Computed values

According to DFT-PBEsol, CaRuC (P4/nmm, no. 129) (on the lattice of CaFeC) has a density of states within about 0.2 eV of the Fermi level of 0.639 states/eV per atom.
According to DFT-HSE06, CsCl-type PdIn (+3.6% biaxial strain in the (110) plane, other dimensions held) has a density of states within about 0.2 eV of the Fermi level of 0.278 states/eV per atom and a mean Fermi velocity of 13.17 10⁵ m/s.
According to DFT-PBEsol, Y5NiSe4 (I4/m) has a density of states within about 0.2 eV of the Fermi level of 0.660 states/eV per atom, a shear modulus (Hill average) of 42.60 GPa, a Young's modulus (Hill average) of 108.5 GPa, an elastic constant C11 of 158.5 GPa, an elastic constant C12 of 50.44 GPa and an elastic constant C13 of 29.91 GPa.
According to mBEEF, InTaNi2 (P4/mmm, no. 123) (on the lattice of AlTaNi2) has a density of states within about 0.2 eV of the Fermi level of 0.704 states/eV per atom and a mean Fermi velocity of 4.777 10⁵ m/s.
At the DFT-HSE06 level, Cu7Cd (Fm-3m, no. 225) shows a density of states within about 0.2 eV of the Fermi level of 0.232 states/eV per atom.
According to DFT (LDA), ScTaNi4Ga2 (P-6m2) has a density of states within about 0.2 eV of the Fermi level of 0.617 states/eV per atom.
According to TM, Ge3S5Te (P3m1, no. 156) (on the lattice of Hf3S5Te) has a density of states within about 0.2 eV of the Fermi level of 0.253 states/eV per atom.
At the DFT-PBEsol level, Sc4SeO2 (R-3m, no. 166) shows a density of states within about 0.2 eV of the Fermi level of 0.493 states/eV per atom.